Compound & Functional & Remark & Result & measured \\
\hline
AlGaN2 (000-1)/NbRh3 interface & r2SCAN meta-GGA & - & interface energy 2.23 J m-2 & - \\
interface between Ni (111) and TiO2 (100) (rutile structure) & r2SCAN+rVV10 & this method failed a lab check: a work of adhesion's change between two substrates & work of separation 1.01 J m-2; effective work of adhesion min(W_sep, 2γ_metal) 1.01 J m-2; θc 126 deg & Ni on TiO2: work of adhesion 1.76 J/m² (liquid metal, sessile drop) \\
Ru3W gate on a-HfSiO4 & r2SCAN with HSE06 band edges & a learned potential made the glass; doubtful & Schottky barrier to the valence band 4.232 eV & - \\
a-Ca0.7Si0.3O1.3/GaN interface & r2SCAN with hybrid band edges & a learned potential made the glass; this method failed a lab check: barrier for electrons & electron tunneling barrier 2.311 eV & - \\
LaScO3/K0.5Ag0.5TaO3 (substrate: K0.5Ag0.5TaO3(001)) & a dielectric-dependent hybrid + SOC & - & valence-band offset (LaScO3 minus K0.5Ag0.5TaO3) -0.203 eV; calculated band gap of LaScO3 6.209 eV; calculated band gap of K0.5Ag0.5TaO3 3.584 eV & - \\
2D heterostructure GaSe/MoSe2 & r2SCAN+rVV10 & - & interlayer binding energy 14.40 meV Å⁻²; interlayer spacing 3.53 angstrom; dipole-induced potential step at the interface -0.034 eV & - \\
diamond (100)/SrVO3 interface & r2SCAN with HSE06 band edges & this method failed its lab check & Schottky barrier to the conduction band 4.14 eV; Schottky barrier to the valence band 1.15 eV & - \\
β-AlGaO3/β-AlIn0.25Ga0.75O3 (substrate: β-AlIn0.25Ga0.75O3(−201)) & a dielectric-dependent hybrid + SOC & - & conduction-band offset (β-AlIn0.25Ga0.75O3 minus β-AlGaO3) -0.176 eV; calculated band gap of β-AlGaO3 6.120 eV; calculated band gap of β-AlIn0.25Ga0.75O3 5.769 eV & - \\